Computed values

We ran r²SCAN on Ga₆PtHf (space group R3̄m) and found that its real part of the dielectric constant at a wavelength of 633 nm is 9.0 and its ε″(633 nm) is 29. When AuNaO₂ (space group Cmcm) is calculated with r²SCAN shifted to the HSE06 gap, the RI (long-wavelength limit) is 2.04, the ε_inf is 4.15, the RI at 589 nm is 2.11, the birefringence Δn at long wavelengths is 0.521, the birefringence Δn at 589 nm is 0.581 and the constringence is 21. When MoTi₃Bi₆O₁₈ (space group P1) is calculated with r²SCAN, the 24 component of the elastic stiffness tensor in Voigt notation is 4.2 GPa, the 25 component of the elastic stiffness tensor in Voigt notation is -0.8 GPa, the 26 component of the elastic stiffness tensor in Voigt notation is -4.0 GPa, the 34 component of the elastic stiffness tensor in Voigt notation is 0.5 GPa, the 35 component of the elastic stiffness tensor in Voigt notation is 0.9 GPa and the 36 component of the elastic stiffness tensor in Voigt notation is -1.8 GPa. We ran r²SCAN on Ti5RhPt2 (space group P-4m2) and found that its G is 81.0 GPa, its E is 213 GPa, its Poisson's ratio σ is 0.31, its theoretical density is 9.88 g/cm^3, its bulk modulus B is 189 GPa and its A^U is 0.24.